Computed values

r2SCAN+SOC gives a neutral carbon-on-nitrogen antisite defect (next to 5 Nb and 1 Ta) in Ta2Nb4CN5 (C2/m) (36-atom cell) an electronic density of states near the Fermi level (within about 0.4 eV) of 0.294 states/eV per atom.
HSE06 gives a neutral Ti vacancy (site 2 of 2) in Ti3NbGe8 (C222) (24-atom cell) an electronic density of states near the Fermi level (within about 0.4 eV) of 0.322 states/eV per atom.
SCAN+rVV10 predicts that substitutional rubidium on the strontium site (site 2 of 2) in Sr3Ti2RuO9 (P-3m1) (1 in 6) has an electronic density of states near the Fermi level (within about 0.4 eV) of 0.124 states/eV per atom, a spin polarization P close to the Fermi level of -98.72 %, a total spin moment per cell of 5 μ_B and a maximum spin magnetic moment on a single atom of 1.795 μ_B.
HSE06 gives TiTaNbRu3 (P4mm) an electronic density of states near the Fermi level (within about 0.4 eV) of 0.505 states/eV per atom.
PBEsol gives a neutral titanium-on-platinum antisite defect in Ti2PtSi2 (P4/mbm) (30-atom cell) an electronic density of states near the Fermi level (within about 0.4 eV) of 0.646 states/eV per atom.
r2SCAN predicts that a neutral Si vacancy (site 3 of 3) in SiSn (P2/m) (24-atom cell) has an electronic density of states near the Fermi level (within about 0.4 eV) of 0.219 states/eV per atom.
PBEsol predicts that substitutional silver on the rhodium site (next to 12 Rh) in Ru7Rh5 (P-6m2) (6.67% Ag) has an electronic density of states near the Fermi level (within about 0.4 eV) of 1.039 states/eV per atom.
GAM gives substitutional yttrium on the scandium site in ScCu2O4 (C2/c) (1 in 4) (remark: doubtful: the cells may differ in a second way, such as a distortion that only some of them made, so their differences needn't come from the stated change) an electronic density of states near the Fermi level (within about 0.4 eV) of 0.361 states/eV per atom.
HSEsol predicts that a neutral sulfur interstitial in HfTaSSe3 (P3m1) (24-atom cell) (remark: doubtful: the average over energy may be far from the value at the Fermi level itself, and can even change the other way) has an electronic density of states near the Fermi level (within about 0.4 eV) of 0.105 states/eV per atom.
PBEsol predicts that substitutional copper on the gold site in NiAu2In (P4/mmm) (1 in 16) has an electronic density of states near the Fermi level (within about 0.4 eV) of 0.465 states/eV per atom.
vdW-DF2 gives substitutional iron on the gallium site (3-fold site) in Sr6Ga5N (R-3c) (1 in 10) an electronic density of states near the Fermi level (within about 0.4 eV) of 0.494 states/eV per atom, a spin polarization P close to the Fermi level of -21.91 %, a total spin moment per cell of 2.094 μ_B and a maximum spin magnetic moment on a single atom of 2.739 μ_B.
LDA predicts that substitutional lead on the aluminum site in L12 titanium trialuminide (Pm-3m) (1 in 24) has an electronic density of states near the Fermi level (within about 0.4 eV) of 0.582 states/eV per atom.
HISS predicts that a neutral F interstitial in IrIn2O6 (Pnnm) (36-atom cell) (remark: doubtful: the run may have ended in a false, metastable or unconverged electronic or spin state) has an electronic density of states near the Fermi level (within about 0.4 eV) of 0.167 states/eV per atom.
HSE12s predicts that TaSn3S8 (P2/m) has an electronic density of states near the Fermi level (within about 0.4 eV) of 0.149 states/eV per atom.
PBEsol gives TiTa2NbC3 (R3m) an electronic density of states near the Fermi level (within about 0.4 eV) of 0.469 states/eV per atom.
PBEsol predicts that Au7Ag3 (C2/m) has an electronic density of states near the Fermi level (within about 0.4 eV) of 0.268 states/eV per atom, a shear modulus (VRH average) of 29.59 GPa, an E_Hill of 83.55 GPa and a ν_H of 0.412.